ordered ReS₁.₅Se₀.₅ [P3m1] by LDA → formation energy per atom -0.50 eV/atom
MoTa₂VSi₈ [P4/mmm] by LDA → formation energy per atom -0.50 eV/atom
Sn3BrI5 [P3m1] by r2SCAN+rVV10 → formation energy per atom -0.83 eV/atom
In3AlN2As2 [C2] by r2SCAN → formation energy per atom -0.35 eV/atom
Ga₈Te₂Se₅S [Pm] by MACE-MPA-0+D3(BJ) (machine-learned potential) → formation energy per atom -0.53 eV/atom
Ta₂PbBa₃O₉ [P6₃/mmc] by PBE (remark: doubtful: it includes the strain energy of another functional's geometry) → formation energy per atom -2.69 eV/atom
Sc₂YLaO₆ [P4/mmm] by RPBE → formation energy per atom -3.02 eV/atom
Sc₄ZnMgO₈ [F4̄3m] by SevenNet-l3i5 (machine-learned potential) → formation energy per atom -3.09 eV/atom